Tm₄HfN₅ (I4/m, No. 87) by r²SCAN → elastic shear modulus 160 GPa, E 382 GPa
MgTa2Ru3 (P4/mmm) by r²SCAN → elastic shear modulus 113 GPa, E 283 GPa
MgPtO₃ (R3̄, No. 148) by r²SCAN → elastic shear modulus 75 GPa, E 198 GPa
Sr₂InRuO₆ (P2₁/c, No. 14) by r²SCAN → elastic shear modulus 71 GPa, E 185 GPa
CuInSnSe₄ (I4̄, No. 82) by r2SCAN+rVV10 → elastic shear modulus 19 GPa, E 49 GPa
Y₄OsTe (Pnma, No. 62) by r2SCAN+rVV10 → elastic shear modulus 33 GPa, E 84 GPa
CrSb₇As₂₄Te₄₈ (Cm, No. 8) by r2SCAN+rVV10 → elastic shear modulus 14 GPa, E 35 GPa
Y₂W₂O₇ (C2/m, No. 12) by r2SCAN+U → elastic shear modulus 96 GPa, E 246 GPa
NbFeAl (Amm2, No. 38) by r²SCAN → elastic shear modulus 99 GPa, E 245 GPa
HfTaSe₄ (C2/m, No. 12) by r²SCAN → elastic shear modulus 21 GPa, E 50 GPa
V₆GeSi (Pm3̄, No. 200) by r²SCAN → elastic shear modulus 84 GPa, E 220 GPa
hexagonal BaTcO₃ by r2SCAN+rVV10 → elastic shear modulus 78 GPa, E 199 GPa